NbSiC2 [P3m1]
functional: DFT (LDA)
electronic DOS in a window of about ±0.4 eV centered on the Fermi energy: 0.290 states/eV per atom

trigonal Nb₂Mo₂SSe₇ [P3m1, No. 156], substitutional tellurium on the selenium site (Te_Se) (site 5 of 7), 1 in 21
functional: DFT (LDA)
electronic DOS in a window of about ±0.4 eV centered on the Fermi energy: 0.396 states/eV per atom